1. CsCl-type RuAl, arsenic incorporated on the aluminum sublattice, 1 of 16 replaced: r2SCAN+rVV10 (remark: doubtful: it includes the strain energy of another functional's geometry) substitution energy E_sub 0.5 eV
2. orthorhombic HfO2 in Pca21, (1 0 0) slab, 5.3 Å slab: DFT (r2SCAN) ionization potential (IP) 7.6 eV
3. trigonal Al2GaNP2 in P3m1, cadmium incorporated on the gallium sublattice, 1 of 4 replaced: DFT (PBEsol) unit-cell edge length a 3.643 angstrom, c lattice constant 9.106 angstrom, ⟨d⟩ from the doped site to its 4 NNs 2.410 angstrom, ΔV_atom/V_atom 1.457 %
4. W4Re in C2/m, (100) surface, 12.9 Å film: DFT (PBE) nearest-neighbor distance averaged over all atoms 2.630 angstrom, slab thickness d between the centres of the outermost atoms 11.29 angstrom, min. internuclear distance 2.525 angstrom